Y2Sc2GaN5 [C2/m] | DFT (PBEsol) | formation enthalpy: -1.52 eV atom⁻¹
KScPb2S6 [Amm2] | MACE-MPA-0 (machine-learned potential) | formation enthalpy: -0.69 eV atom⁻¹
GaAl2AsSb2 [P3m1] | SevenNet-0 (machine-learned potential) | formation enthalpy: -0.26 eV atom⁻¹
Ta3CP2 [Amm2] | DFT (PBEsol) | formation enthalpy: -0.26 eV atom⁻¹
Sr2HfNbO6 [I4/m] | DFT (PBE) | formation enthalpy: -3.18 eV atom⁻¹
AuCuSn2 [P-3m1] | PET-OMat-S (machine-learned potential) | formation enthalpy: -0.13 eV atom⁻¹
TaBiS5 [Pm] | r²SCAN+rVV10 (remark: doubtful: it includes the strain energy of another functional's geometry) | formation enthalpy: -0.40 eV atom⁻¹
HfSi3C2Ge2 [P3m1] | PET-OMAD-S (machine-learned potential) | formation enthalpy: 0.09 eV atom⁻¹
ordered HgS0.5Se0.25Te0.25 [P1], P1 ordering, 58% unlike pairs | DFT (PBEsol) | formation enthalpy: -0.16 eV atom⁻¹
Pd5CaSe [P4/mmm] | r²SCAN+rVV10 | formation enthalpy: -0.45 eV atom⁻¹
ordered PtNiGe0.75Si1.25 [Pm] | MACE-MPA-0 (machine-learned potential) | formation enthalpy: -0.51 eV atom⁻¹
Na3InF6 [P21/c] | PET-MAD-S 1.6 (machine-learned potential) | formation enthalpy: -2.97 eV atom⁻¹